Computed values

gaseous Ta(OEt)2, name: diethoxotantalum by ωB97M-V//ωB97X-D3(BJ) (remark: a ground state's spin is unsure) => electronic spin-state splitting E_quartet − E_doublet 0.35 eV
diamond cubic Si, substitutional iridium dopant (Ir(Si)), charge 0, spin 1/2, about C3v symmetry, nucleus: Si with 4 Si at 2.35 to 2.36 Å, 3.95 Å from the atom with the most spin, mean of 3 alike by hybrid DFT (HSE06) => integrated spin magnetization in the atom's Voronoi volume 0.045 electrons, net s-electron spin within the atom's projector augmented-wave sphere 0.005 electrons, PAW-sphere p spin population of the atom 0.016 electrons, d-projected spin magnetization within the atom's PAW sphere 0.001 electrons
individual NO molecule on an unsupported, one-atom-thick h-BN membrane perforated by removing one six-atom ring, with each of the 6 rim atoms bonded to one hydrogen atom, dissociated and chemisorbed by HSE06-D3(BJ) on r2SCAN+rVV10 geometries (remark: bonds of the sheet break open; the molecule pulls one of the sheet's atoms from its place; one such state, which may not be the lowest) => total spin magnetic moment 1 μB, calculated E_g at Γ (72-atom periodic sheet) 3.30 eV
Ni(iPr-dad)2/SiHCl3/H2 thermal ALD process for NiSi on NiSi(111) with mixed Ni/Si termination, doses: 10 Pa for 2 s then 100 Pa for 10 s then 100 Pa for 10 s, with 5 s purges, iPr-dad: 1,4-diisopropyl-1,4-diazabutadiene by a mean-field microkinetic model on optB88-vdW//rev-vdW-DF2 (worse than guessing on published processes) (remark: this model missed its lab check; growth from the precursor alone may be false; the model has no sink for the precursor's carbon, so any that stays limits growth; some by-products' volatility is assumed; no growth of NiSi, with solid C favoured; that may be false, as this functional puts deposition too far uphill; not yet steady) => net number of Ni atoms deposited per unit area per cycle at 300 °C 0.017 atoms/nm², net number of Si atoms deposited per unit area per cycle at 300 °C 0.0075 atoms/nm²
bare Mo(110), surface Mo atom (bonded to 10 Mo, and to C and O of the adsorbate; 0.1 Å above the adsorbate-free surface's top heavy atom) beside reacted COS (split into CO (on Mo) and S (on Mo)), coverage 0.89 per nm² by r2SCAN ΔSCF on r2SCAN+rVV10 geometries (remark: its lab check passed, but had no case like this; other products may be lower) => BE(Mo 3d5/2) relative to the Fermi edge with single-line experimental calibration 227.84 eV, Mo 3d5/2 chemical shift referenced to the substrate's own Mo 3d5/2 line -0.05 eV, initial-state Mo 3d5/2 chemical shift referenced to the substrate signal 0.07 eV, screening component of the substrate-referenced molybdenum 3d5/2 binding-energy shift -0.12 eV
gaseous triethylantimony (SbEt3), C atom (bonded to 2 H, C and Sb; one of 3 alike), isolated molecule by r2SCAN on r2SCAN+rVV10 geometries => ground-state partial charge on C from Bader analysis -0.31 e, C Bader charge (core-hole state, incl. hole charge) -1.16 e
dissociative electron capture by gaseous ClOF to give ClO⁻ and atomic fluorine by CCSD(T)//ωB97X-D3(BJ) (remark: not checked against measurements) => thermodynamic energy threshold E_thr at 0 K -0.72 eV
one Cr atom on free-standing graphene with a six-atom hole (one ring) by r2SCAN+rVV10 (remark: this method missed its lab check) => binding energy at the most stable site, relative to the free atom (positive = bound) 6.00 eV, energy relative to bulk Cr at its deepest site -2.25 eV, energy of the most strongly bound site measured from the adatom state on the pristine sheet -5.58 eV